Simulation summary

- bare (0001)-oriented ruthenium surface, C atom (bonded to H and 2 C, and to 3 Ru of the surface; one of 2 alike) of intact adsorbed NiCp2, coverage 0.99 per nm²: r2SCAN ΔSCF on r2SCAN+rVV10 geometries (remark: its lab check passed, but had no case like this; partly dissociated, with a bond stretched by over 18%) C 1s binding energy (referenced to the Fermi level, calibrated to one measured line) 284.64 eV
- β-Si3N4(0001) (6.0 OH/nm², 6.0 NH/nm²), C atom (bonded to 2 H, C and Al; C-C 1.53 Å, C-Al 2.00 Å) of intact adsorbed AlEt3, coverage 0.67 per nm²: PBEsol ΔSCF on r2SCAN+rVV10 geometries (remark: its lab check passed, but had no case like this; the surface is metastable, as it has a lower form) C 1s core-level binding energy (CLBE, from the surface's pre-adsorption vacuum level, aligned to one measured peak) 288.74 eV
- fluorinated monoclinic HfO2(-111), with 18.3 F per nm², C atom (bonded to 3 H and C; C-C 1.53 Å; one of 3 alike) of intact adsorbed Hf(NEtMe)4, coverage 0.76 per nm²: r2SCAN ΔSCF on r2SCAN+rVV10 geometries (remark: its lab check passed, but had no case like this; the surface is metastable, as it has a lower form; a bond of the surface opens) C 1s core-level binding energy (CLBE, from the surface's pre-adsorption vacuum level, aligned to one measured peak) 290.94 eV
- bare (110)-oriented tantalum surface, C atom (in C2H5N; bonded to 2 H and N, and to 2 Ta of the surface) of reacted SiMe2(NMe2)2 (split into C4H12NSi (on Ta), C2H5N (on Ta) and H (on Ta)), coverage 0.81 per nm²: RPBE ΔSCF on r2SCAN+rVV10 geometries (remark: its lab check passed, but had no case like this; other products may be lower) C 1s binding energy (referenced to the Fermi level, calibrated to one measured line) 284.85 eV
- bare monoclinic ZrO2(-111), C atom (bonded to H, O and 2 C) of intact adsorbed AlMe2(OiPr), coverage 0.75 per nm²: PBEsol ΔSCF on r2SCAN+rVV10 geometries (remark: its lab check passed, but had no case like this) C 1s core-level binding energy (CLBE, from the surface's pre-adsorption vacuum level, aligned to one measured peak) 291.56 eV
- α-cristobalite SiO2(101) with OSiMe3 and OH coverages of 2.4 and 2.4 nm⁻², C atom (in C5H5F3O2; bonded to 3 F and C) of reacted trifluoroacetylacetone (enol) (turned into C6H8F3O2 (with CH3 from the slab, on Si)), coverage 0.61 per nm²: r2SCAN ΔSCF on r2SCAN+rVV10 geometries (remark: its lab check passed, but had no case like this; one of several forms of this termination; other products may be lower) C 1s core-level binding energy (CLBE, from the surface's pre-adsorption vacuum level, aligned to one measured peak) 296.68 eV
- hydroxylated α-Al2O3(0001), with 15.3 bridging OH per nm², C atom (in a molecule with no bond to the surface; bonded to 3 C and Hf; one of 2 alike) of intact adsorbed Hf(MeCp)2Me(OMe), coverage 0.73 per nm²: HSE06 ΔSCF on r2SCAN+rVV10 geometries (remark: its lab check passed, but had no case like this) C 1s core-level binding energy (CLBE, from the surface's pre-adsorption vacuum level, aligned to one measured peak) 289.23 eV
- bare (110)-oriented molybdenum surface, C atom (bonded to O and 2 C, and to Mo of the surface; C-O 1.40 Å, C-C 1.46 to 1.51 Å, C-surface Mo 2.22 Å; one of 2 alike) of intact adsorbed Ru(acac)3, coverage 0.65 per nm²: r2SCAN ΔSCF on r2SCAN+rVV10 geometries (remark: its lab check passed, but had no case like this; partly dissociated, with a bond stretched by over 18%; at best metastable, as a reacted form is lower) C 1s binding energy (referenced to the Fermi level, calibrated to one measured line) 285.21 eV
- bare (111)-oriented rhodium surface, C atom (bonded to H, 2 C and Co; one of 3 alike) of intact adsorbed CoCp2, coverage 1.01 per nm²: RPBE ΔSCF on r2SCAN+rVV10 geometries (remark: its lab check passed, but had no case like this; partly dissociated, with a bond stretched by over 18%; includes a rearrangement of the slab) C 1s binding energy (referenced to the Fermi level, calibrated to one measured line) 284.37 eV
- chlorinated rutile TiO2(110), with 2.6 terminal Cl and 2.6 bridging Cl per nm², C atom (bonded to H and 2 O) of intact adsorbed HCOOH, coverage 0.87 per nm²: PBEsol ΔSCF on r2SCAN+rVV10 geometries (remark: its lab check passed, but had no case like this; less sure, as electrons probably drifted into a level that the hole pulls down) C 1s core-level binding energy (CLBE, from the surface's pre-adsorption vacuum level, aligned to one measured peak) 295.14 eV
- clean, distorted cubic TaN(100) surface, C atom (bonded to H and 2 C, and to Ta of the surface; C-C 1.49 Å, C-surface Ta 2.29 Å; one of 2 alike) of intact adsorbed benzene, coverage 0.65 per nm²: r2SCAN ΔSCF on r2SCAN+rVV10 geometries (remark: its lab check passed, but had no case like this; the thin slab distorts; the surface is metastable, as it has a lower form; the slab is probably too thin, so it may be 0.4 eV off) C 1s binding energy (referenced to the Fermi level, calibrated to one measured line) 284.19 eV
- bare (110)-oriented tungsten surface, C atom (in C12H30MoN4; bonded to N and 3 C; one of 2 alike) of reacted Mo(NtBu)2(NMe2)2 (split into C10H24MoN3 (on W) and C2H6N (on W)), coverage 0.67 per nm²: r2SCAN ΔSCF on r2SCAN+rVV10 geometries (remark: its lab check passed, but had no case like this; other products may be lower) C 1s binding energy (referenced to the Fermi level, calibrated to one measured line) 285.85 eV